Computed values

With r²SCAN ΔSCF on r²SCAN+rVV10 geometries, we obtain for a surface Ru atom (bonded to O and 9 Ru, and to Mo of the adsorbate; 1.1 Å below the adsorbate-free surface's top heavy atom) beside reacted MoOCl4 (split into Cl3MoO (on O and Ru) and Cl (on Ru)) on O(2×2)/Ru(0001) surface with hcp-site O at 1/4 ML coverage (adsorbed at an areal density of 0.99/nm²) (remark: its lab check passed, but had no case like this; other products may be lower) a core-level Ru 3d5/2 binding energy (from the Fermi level, calibrated to one measured line) of 280.04 eV, a core-level Ru 3d5/2 binding-energy shift (relative to the substrate's own line) of 0.04 eV, an initial-state part of the Ru 3d5/2 shift (relative to the substrate's own line) of 0.01 eV and a final-state (screening) part of the Ru 3d5/2 shift (relative to the substrate's own line) of 0.03 eV.